Simulation summary

With DFT-PBE, we obtain for the (100) surface of Pb6S5Se (space group C2/m) (6.4 Å film) a conduction band minimum below the vacuum level of 4.28 eV.
Calculations on a neutral O vacancy (site 1 of 4) in ordered Sn₀.₇₅Ge₀.₂₅O₂ (space group No. 10) (cell size N_atoms = 24) with DFT-PBEsol yield an average outward relaxation of the first-neighbor shell around the defect of -0.039 Å and a largest host-atom relaxation distance of 0.296 Å.
With DFT-PBEsol, we obtain for the (101̄0) surface of δ′-niobium(III) nitride (space group No. 194) (10.3 Å thick film) an avg. NN distance rNN of 2.150 Å, a distance between the top and bottom atomic planes of the slab of 9.011 Å and a shortest interatomic distance of 2.115 Å.
Calculations on NbS₂Br₂ (space group No. 12) with PBE+D3(BJ) yield an average nearest-neighbor distance for sulfur atoms of 2.023 Å.
With DFT-PBEsol, we obtain for the (110) surface of InTl2GaSe4 (space group P2/m) (17.0 Å film) an ionization potential (IP) of 4.67 eV.
With DFT-PBEsol, we obtain for a slab cut parallel to the (110) plane of HfSnS₄ (~8 Å thick ({100} of the parent cubic lattice), outermost S replaced by O) an ionization potential (IP) of 5.91 eV.
Calculations on a neutral W self-interstitial in ordered W₀.₂₅Mo₀.₇₅S₂ (space group No. 187) (cell size N_atoms = 48) with DFT-PBEsol (remark: doubtful: the moment doesn't fit the electron count, so bands are partly filled on this k-mesh) yield a calculated energy gap between occupied and unoccupied states of 0.000 eV.
With DFT-r2SCAN, we obtain for a neutral Sb-on-Ga antisite (site 4 of 4) in Ga₄Al₃Sb₇ (space group No. 160) (42-atom host supercell, chemical potentials taken from the elemental phases) an E_f of 2.10 eV.
Calculations on Sn2GeSi9 (space group P31m) with HSEsol (remark: doubtful: it includes the strain energy of another functional's geometry) yield an excess enthalpy over a mechanical mixture of P3m1 SnSi₃ and P3m1 GeSi₃ of -2.060 meV per atom.
With DFT-PBE, we obtain for FeB-type TiSi (space group Pnma) a mean density of states in a window of roughly ±0.2 eV centred on EF of 0.295 states/eV per atom.
With PW91, we obtain for a sheet of SnSiTe a WF of 4.85 eV.
With DFT-PBE, we obtain for a neutral B vacancy in w-boron nitride (space group No. 186) (cell size N_atoms = 36) an average outward relaxation of the first-neighbor shell around the defect of 0.150 Å and a largest host-atom relaxation distance of 0.152 Å.